Simulation summary

r²SCAN run on low-density amorphous structure of InGaZnO4 at 5.53 grams per cubic centimetre, Zn atom (with a share of the trapped electrons; neighbours O at 1.88 Å; H at 1.64 Å; nearest metal In at 2.58 Å; 1.64 Å from the defect) at an O vacancy holding one H (charge -1; as H on metal; the missing O was bonded to 1 Ga and 2 Zn; nearest metals Zn at 1.8 Å, Zn at 2.5 Å, Ga at 2.7 Å, Zn at 3.4 Å and Ga at 3.8 Å) (remark: a learned potential made the glass; metals trap two of the electrons, and in HSE06 such forms are almost never as stable as charge +1) finished: additional s electron count in the atom's sphere compared with its defect-free value = 0.11